m-hafnium(IV) oxide, Lu–N defect pair (Lu$_\text{Hf}$–N$_\text{O}$); r2SCAN; metastable charge-state transition level (0/-1) referenced to the VBM: 1.11 eV; metastable charge-state transition level (-1/-2) referenced to the VBM: 1.18 eV
ordered Hf$_{0.5}$Zr$_{0.5}$O$_2$ (space group Pc), F–Y defect pair (F$_\text{O}$–Y$_\text{Hf}$), ordered alloy; r2SCAN; metastable charge-state transition level (0/-1) referenced to the VBM: 4.57 eV; metastable charge-state transition level (-1/-2) referenced to the VBM: 4.50 eV
monoclinic gallium sesquioxide, C–vacancy defect pair (C$_\text{O}$–v$_\text{O}$); HSE06 (remark: the host may rearrange around C_O–v_O(+4)); metastable charge-state transition level (+5/+4) referenced to the VBM: 1.45 eV; metastable charge-state transition level (+5/+4) under the CBM: 2.73 eV; metastable charge-state transition level (+4/+3) referenced to the VBM: 2.23 eV; metastable charge-state transition level (+4/+3) under the CBM: 1.95 eV
monoclinic ZrO2 (space group P21/c), C on O's site next to Sr on Zr's site; HSE06; metastable charge-state transition level (-2/-3) referenced to the VBM: 3.98 eV; metastable charge-state transition level (-2/-3) under the CBM: 1.23 eV; metastable charge-state transition level (-3/-4) referenced to the VBM: 3.78 eV; metastable charge-state transition level (-3/-4) under the CBM: 1.43 eV
wurtzite gallium mononitride, Sc–F defect pair (Sc$_\text{Ga}$–F$_\text{i}$); HSE06 (remark: Sc_Ga–F_i can rearrange into a lower defect); metastable charge-state transition level (0/-1) referenced to the VBM: 0.51 eV; metastable charge-state transition level (0/-1) under the CBM: 2.69 eV
α-quartz silicon(IV) oxide (space group P3$_2$21), As–As defect pair (As$_\text{Si}$–As$_\text{Si}$); r2SCAN (remark: the host may rearrange around As_Si–As_Si(-2)); metastable charge-state transition level (-1/-2) referenced to the VBM: 3.98 eV